Ba4BiI5 (Immm) / HSE12s / calculated smallest direct gap: 1.783 eV
Ga2BN3 (Imm2, No. 44), (100) slab, 7.4 Å thick / HSE12s / calculated smallest direct gap: 3.216 eV
vacancy-ordered double perovskite Cs2TeCl6 / SCAN / calculated smallest direct gap: 2.994 eV
ordered Hf0.5Ti0.5S2 (C2/m, No. 12), two-dimensional structure, 3-layer slab / LDA / calculated smallest direct gap: 0.277 eV